Simulation summary

- CoPt9Al2 (P4/mmm): r²SCAN site moments (Co) 2.39 μB
- In3SbTe2 (Immm): HSE computed band gap 0.00 eV
- Ca5Ge5Si2 (C2/m): r²SCAN permittivity at 633 nm (ε1) 6.1, permittivity at 633 nm (ε2) 19
- BaSr2UO6 (Pc): HSE computed least direct gap 4.20 eV, computed band gap with spin-orbit coupling 3.83 eV, computed least direct gap with spin-orbit coupling 3.85 eV
- KMgBi (P4/nmm): r2SCAN+rVV10 hole mass (in the ab plane) 0.35 m_e
- SrCu3Zr4O12 (Im-3): HSE sizes of the largest moments within atomic spheres (Cu) 0.74 μB
- LaCuGe (I41md): r²SCAN colour CIELAB (L*) 72, colour CIELAB (a*) 2, colour CIELAB (b*) 4, colour CIELAB (C*) 4
- Rh2PdInB (P4/mmm): r²SCAN elastic constant (C11) 357 GPa, elastic constant (C12) 133 GPa, elastic constant (C13) 113 GPa, elastic constant (C33) 345 GPa, elastic constant (C44) 51.0 GPa, elastic constant (C66) 87.5 GPa
- Sr7Sn3O2 (Cmmm): r²SCAN computed band gap 0.00 eV
- Ca2ZnN (Cmcm): r²SCAN interband ε2 (3 eV) 6.5, interband ε2 (5 eV) 3.1
- SrInPuBr6 (P-31c): r2SCAN+rVV10 volume 37.7 Å³/atom
- MgPd2Al2 (P4/mbm): r²SCAN absorption of a small sphere in water (400 to 700 nm) 15 μm²/μm³, absorption of a small sphere in water (700 to 1350 nm) 7.1 μm²/μm³
- Mg3Rh2Pd (P4/mmm): r²SCAN states at the Fermi level per eV per atom of its element (Rh 4d) 0.54, states at the Fermi level per eV per atom of its element (Pd 4d) 0.13
- Li2CaUCl8 (P-1): r2SCAN+U sizes of spin moments (with spin-orbit coupling, U) 1.76 μB, net spin moment (with spin-orbit coupling) 1.89 μB per formula unit
- BaLaMgRuO6 (I-4): r²SCAN mean Bader basin volume (Ba) 20.1 Å³, mean Bader basin volume (La) 18.3 Å³, mean Bader basin volume (Mg) 4.5 Å³, mean Bader basin volume (Ru) 9.5 Å³, mean Bader basin volume (O) 12.4 Å³
- Ba4Sr2Ca3 (C2/m): r²SCAN plasma frequency 1.20 eV, rms Fermi velocity 2.27 ×10⁵ m/s, resistivity times mean free path 85.6 ×10⁻¹⁶ Ω m², lowest plasma frequency 0.99 eV, highest plasma frequency 1.45 eV, resistivity times mean free path along best axis 60.8 ×10⁻¹⁶ Ω m²
- Ta2NbAu2 (I4/mmm): r²SCAN absorption of a small sphere in water (400 to 700 nm) 9.4 μm²/μm³, absorption of a small sphere in water (700 to 1350 nm) 4.5 μm²/μm³
- K2Cu3Ge5O14 (P-1): r²SCAN elastic constant (C11) 96.8 GPa, elastic constant (C12) 30.0 GPa, elastic constant (C13) 42.4 GPa, elastic constant (C22) 131 GPa, elastic constant (C23) 37.9 GPa, elastic constant (C33) 142 GPa
- Li2TeS3 (P21/c): r²SCAN volume 20.6 Å³/atom
- ScCoGe3 (Cmmm): r²SCAN mean Bader basin volume (Sc) 11.9 Å³, mean Bader basin volume (Co) 14.3 Å³, mean Bader basin volume (Ge) 19.2 Å³
- BaY2Se3 (P-3m1): r2SCAN+rVV10 elastic constant (C11) 111 GPa, elastic constant (C12) 34.3 GPa, elastic constant (C13) 54.9 GPa, elastic constant (C33) 104 GPa, elastic constant (C44) 56.5 GPa, elastic constant (C14) 25.3 GPa
- KTl2RhCl6 (P21/c): r2SCAN+rVV10 energy above hull 33 meV/atom, cohesive energy 3.25 eV/atom, density 4.67 g/cm³, formation energy with spin-orbit coupling -1.281 eV/atom
- Cr2CoB2 (P4/mbm): r²SCAN absorption of a small sphere in water (400 to 700 nm) 12 μm²/μm³, absorption of a small sphere in water (700 to 1350 nm) 4.0 μm²/μm³
- K2Li14Pb3O14 (Immm): r²SCAN mean Bader charge (K) 0.85 e, mean Bader charge (Li) 0.88 e, mean Bader charge (Pb) 2.03 e, mean Bader charge (O) -1.44 e
- Mg2Rh4Zn3 (C2/m): r²SCAN field gradient Vzz (Mg) 0.77 ×10²¹ V/m², field gradient's asymmetry (Mg) 0.49, quadrupole coupling size (Mg) 3.72 MHz, highest NQR line (Mg) 1.07 MHz
- Ti10CoSb5 (I422): r²SCAN field gradient Vzz (Co) 2.57 ×10²¹ V/m², field gradient's asymmetry (Co) 0.01, quadrupole coupling size (Co) 26.1 MHz, highest NQR line (Co) 5.58 MHz
- Ba2NpO2N2 (I4/mmm): r²SCAN electron mass (in the ab plane) 0.76 m_e, electron mass (along c) 4.2 m_e
- YPTe (Pnma): r²SCAN volume 24.9 Å³/atom
- C8H24MnN2Se10Sn4 (I-4): r2SCAN+rVV10 mean Bader charge (N) -1.06 e, mean Bader charge (H) 0.08 e, mean Bader charge (Mn) 1.12 e, mean Bader charge (Sn) 1.27 e, mean Bader charge (C) 0.23 e, mean Bader charge (Se) -0.78 e
- Mg4Pt5Ga (P4/mmm): r²SCAN states at Fermi level with spin-orbit coupling 0.27 per eV per atom
- Ca2Mg3Zn4 (C2/m): r²SCAN absorption of a small sphere in water (400 to 700 nm) 18 μm²/μm³, absorption of a small sphere in water (700 to 1350 nm) 2.7 μm²/μm³
- tetragonal LaFeAsO: r²SCAN largest spin moment within a sphere 2.91 μB; vs lab value: ordered moment = 0.63 μB (for Fe, neutron scattering)